Computed values

AgBi2Se3Cl (010) (space group #11) (10.2 Å film) was studied in DFT-PBEsol, where its ionization potential equals 5.1 eV.
CsLaTe2 (11-20) (space group #160) (11.7 Å film) was studied in SG4 (remark: doubtful: it includes the strain energy of another functional's geometry), where its surface energy equals 0.4 J/m².
Within DFT-r2SCAN, Cr5MnRh6 (010) (space group #65) (16.9 Å film) (remark: not the ground state) is found to have a density of states within about 0.2 eV of the Fermi level of 1.041 states/eV per atom, a spin polarisation near the Fermi level of 28.97 % and a largest spin moment on one atom of 3.679 μB.
Within DFT-HSE06, a neutral Lu vacancy in Lu2O2Se (space group P63/mmc) (30-atom cell) is found to have a calculated widest gap near the Fermi level of 3.238 eV and a calculated gap between filled and empty levels of 0.000 eV.